{"formula": "molybdenum mononitride", "sg": "P63/mmc", "case": "sodium atom occupying a molybdenum lattice site (site 1 of 2), 6.25% Na", "xc": "DFT (r2SCAN)", "length of lattice vector a [Å]": 2.854, "length of lattice vector c [Å]": 11.34, "mean dopant-site bond length (CN = 6) [Å]": 2.252, "change in average atomic volume [%]": 0.177}
{"formula": "SnS2", "sg": "I41/amd", "case": "As substituting for Sn, 1 in 8", "xc": "DFT (r2SCAN)", "length of lattice vector a [Å]": 7.337, "length of lattice vector c [Å]": 10.37, "mean dopant-site bond length (CN = 6) [Å]": 2.509, "change in average atomic volume [%]": -1.780}
{"formula": "beta1-trinickel silicide", "case": "iridium atom occupying a silicon lattice site, 1 in 8", "xc": "DFT (r2SCAN)", "length of lattice vector a [Å]": 3.483, "mean dopant-site bond length (CN = 12) [Å]": 2.501, "change in average atomic volume [%]": 1.588}
{"formula": "CaCuO2", "sg": "P4/mmm", "case": "magnesium atom occupying a copper lattice site, 12.5% Mg", "xc": "DFT (r2SCAN)", "length of lattice vector a [Å]": 3.848, "length of lattice vector c [Å]": 3.161, "mean dopant-site bond length (CN = 4) [Å]": 1.967, "change in average atomic volume [%]": 0.705}